Computed values

* BaCaZnBi2 (Cmc21, no. 36), (001) in-plane biaxial strain of +0.5%: r2SCAN meta-GGA strain-induced change in total energy 0.441 meV atom⁻¹, average of the two in-plane principal stresses (tension taken as positive) 0.430 GPa
* ordered ZnTe0.75Se0.25 (Amm2, no. 38): PET-OMAD-S (machine-learned potential) (remark: without LO-TO splitting) ω_max(Γ) 207 cm⁻¹
* Hf2RuCu (Fm-3m, no. 225), +0.8% axial strain in the [110] direction: PET-OMAD-S (machine-learned potential) average volume per atom 17 Å³/atom
* YGaN2 (R3m, no. 160): DFT (PBEsol) formation energy per atom -0.9 eV atom⁻¹